Simulation summary

The (Ge_{Si}–H_{i}) defect complex in beta-silicon nitride (charge 0, spin 1/2, about Cs symmetry, nucleus: Si with 4 N at 1.71 to 1.77 Å, 2.77 Å from the atom with the most spin, mean of 2 alike) was studied in HSE06 (remark: this charge is never the stable one; the isotropic part lacks core polarization), where its isotropic ²⁹Si hyperfine coupling a equals 1.40 MHz and its axial ²⁹Si hyperfine coupling b (A∥ = a + 2b) equals -1.06 MHz.

Within PBEsol on HSE06 geometries, the (Au_{Si}–B_{Si}) defect complex in c-silicon (charge +1, spin 1/2, about C3v symmetry, nucleus: Si with 4 Si at 2.35 to 2.38 Å, 6.2 Å from the atom with the most spin, mean of 3 alike) (remark: sensitive to the k-mesh; the isotropic part lacks core polarization) is found to have an isotropic ²⁹Si hyperfine coupling a of -9.36 MHz and an axial ²⁹Si hyperfine coupling b (A∥ = a + 2b) of -3.49 MHz.

Within HSE06, the (F_{C}–N_{i}) defect complex in 4H-silicon carbide (4H polytype, charge +1, spin 1/2, on the hexagonal site of C, about Cs symmetry, nucleus: Si with 4 C at 1.88 Å, 4.26 Å from the atom with the most spin) (remark: a lower, rearranged state exists; the isotropic part lacks core polarization) is found to have an isotropic ²⁹Si hyperfine coupling a of -12.5 MHz and an axial ²⁹Si hyperfine coupling b (A∥ = a + 2b) of -3.96 MHz.

The (C_{Si}–v_{Si}) defect complex in zincblende Si0.5Ge0.5 (an ordered alloy, charge -1, spin 1/2, about Cs symmetry, nucleus: Si with 4 Ge at 2.39 to 2.45 Å, 2.42 Å from the atom with the most spin, mean of 2 alike) was studied in DD-PBE0 on HSE06 geometries (remark: the ground state is unsure; may be spin-contaminated; the isotropic part lacks core polarization), where its isotropic ²⁹Si hyperfine coupling a equals -11.1 MHz and its axial ²⁹Si hyperfine coupling b (A∥ = a + 2b) equals -2.50 MHz.